Calculated properties

SevenNet-0 (machine-learned potential) gives the ruthenium nickel germanide RuNiGe2 (#123) (biaxial ε∥ = +3%, (001) plane) a volume of 14.1 Å³ per atom.